Calculated properties

Crystal, Symmetry, Method, Result
Zr6IrPb2, P-62m, PBEsol, ωln 9.6 meV; λL (clean limit) 71 nm; clean-limit coherence length 71 nm; spread of SC gap Δ(k) over the FS 47 %; product λ⟨ω²⟩ of EPC constant and mean square phonon frequency 132 meV²
tetragonal In2Pd4Pt5Sn, P4/mmm, r²SCAN, ΔHf -0.46 eV per atom